DFT results

Formula	Theory	Spontaneous polarization [μC cm⁻²]	Upper limit of the energy barrier to polarisation reversal [meV/atom]	Upper bound on the polar well depth [meV/atom]	Intrinsic coercive field Ec (upper bound) [MV/cm]	Energy difference ΔE (non-polar reference minus polar structure) [meV/atom]
zincite (zinc oxide)	r2SCAN meta-GGA	84.5	59.1	59.1	20.5	59.1